1. InGa2Al3Sb6 in P3m1, +1% (11-20) biaxial strain: PBEsol (remark: without LO-TO splitting) highest optical phonon frequency at Γ 314 cm⁻¹
2. InGa4P2As3 in R3m: PBEsol (remark: without LO-TO splitting) highest optical phonon frequency at Γ 366 cm⁻¹
3. CaPtSiGe2 in I4mm: LDA (remark: without LO-TO splitting) highest optical phonon frequency at Γ 393 cm⁻¹
4. Mg2YSi2 in P4/mmm, +0.8% (001) biaxial strain: PET-OMAD-S (machine-learned potential) (remark: without LO-TO splitting) highest optical phonon frequency at Γ 479 cm⁻¹
5. GeBiTe2Se in C2, -0.5% biaxial strain in the (001) plane: HSE06+D3(BJ) (remark: without LO-TO splitting) highest optical phonon frequency at Γ 311 cm⁻¹
6. YAgSSe in Cmm2: r²SCAN+D3(BJ)-ATM (remark: without LO-TO splitting) highest optical phonon frequency at Γ 302 cm⁻¹
7. Zn3In2O6 in R3m: PBEsol (remark: without LO-TO splitting) highest optical phonon frequency at Γ 700 cm⁻¹
8. Ta2MoC2Si in I4mm: PBEsol (remark: without LO-TO splitting) highest optical phonon frequency at Γ 676 cm⁻¹